Computed values

At the PBEsol level, Zn2MgMo (space group P4/mmm, tetragonal) shows an elastic stiffness constant C13 of 71.72 GPa, an elastic stiffness constant C33 of 157.5 GPa, an elastic stiffness constant C44 of 49.95 GPa, a direction-averaged Drude plasma frequency of 5.881 eV, an unscreened plasma energy in the basal plane of 6.378 eV and a c-axis Drude plasma frequency of 4.734 eV.
According to PBEsol, MoSi2C3 (space group I-4m2, tetragonal) has a volume of 11 Å³ per atom.
At the PBEsol level, NbMo3 (space group Fm-3m) shows a volume of 16 Å³ per atom.
At the MACE-MPA-0 (machine-learned potential) level, SnHf3Zn4O12 (space group P-1, triclinic) shows a bulk modulus K of 173 GPa.